{"formula": "CsPd3Pb5", "sg": "P6/mmm", "xc": "r2SCAN", "density [g/cm³]": 9.12, "states at Fermi level [per eV per atom]": 0.85}
{"formula": "YRh2H6", "sg": "C2/m", "xc": "r2SCAN", "density [g/cm³]": 6.19, "energy above competing phases [meV/atom]": 21, "cohesive energy [eV/atom]": 3.61, "states at Fermi level [per eV per atom]": 0.09}
{"formula": "Li5OBr3", "sg": "Cmmm", "xc": "PBE", "density [g/cm³]": 2.88, "energy above competing phases [meV/atom]": 96, "cohesive energy [eV/atom]": 3.27}
{"formula": "CaF2-type PtAl2", "experiment": "density = 7.963 g/cm³ (X-ray)", "xc": "r2SCAN", "density [g/cm³]": 8.04, "energy above competing phases [meV/atom]": -30, "cohesive energy [eV/atom]": 5.25, "states at Fermi level [per eV per atom]": 0.38}
{"formula": "HgAuTeI", "sg": "I212121", "xc": "r2SCAN+rVV10", "density [g/cm³]": 7.88, "cohesive energy [eV/atom]": 2.26}
{"formula": "RbPt2", "sg": "Cmmm", "xc": "r2SCAN", "density [g/cm³]": 10.87, "states at Fermi level [per eV per atom]": 0.342}
{"formula": "Y2AgGa3", "sg": "P3m1", "xc": "r2SCAN", "density [g/cm³]": 6.56, "energy above competing phases [meV/atom]": 27, "cohesive energy [eV/atom]": 3.92, "states at Fermi level [per eV per atom]": 0.21}
{"formula": "WSi4ON6", "sg": "P-6m2", "xc": "r2SCAN+rVV10", "density [g/cm³]": 5.28, "energy above competing phases [meV/atom]": 63, "cohesive energy [eV/atom]": 6.34}